First-principles data

We ran DD-RSH-CAM on trigonal AlGa<sub>2</sub>ScN<sub>4</sub> in P3m1, No. 156 (-3% equibiaxial strain in (0001)) and found that its calculated minimum direct band gap is 4.258 eV.

We ran DFT-PBEsol on TiGe in P4/mmm and found that its electronic density of states near the Fermi level (within about 0.2 eV) is 0.578 states/eV per atom and its average Fermi velocity is 4.117 10⁵ m/s.

We ran WC on cubic SnRh<sub>7</sub> in Fm-3m, No. 225 and found that its cell volume per atom is 14.4 Å3/atom.

When orthorhombic PbGe<sub>2</sub>S<sub>6</sub> in Fdd2, No. 43 is calculated with DFT-PBEsol (remark: doubtful: the cell's symmetry or starting geometry may have kept it from a lower structure), the average high-frequency dielectric constant is 8.902.